DFT results

r2SCAN gives an In atom (with a share of the trapped electrons; neighbours O at 2.10, 2.11, 2.12 and 2.51 Å; nearest metal Ga at 2.76 Å; 1.8 Å from the defect) at an O vacancy (charge 0; the missing O was bonded to 1 In, 1 Ga and 2 Zn; nearest metals Ga at 1.7 Å, In at 1.8 Å, Zn at 2.5 Å, Zn at 2.6 Å and Ga at 3.4 Å) in amorphous InGaZnO4 (cooled at 270 K/ps) (remark: a learned potential made the glass) a change in s-orbital occupation in the atomic sphere relative to the same atom in the defect-free structure of 0.07.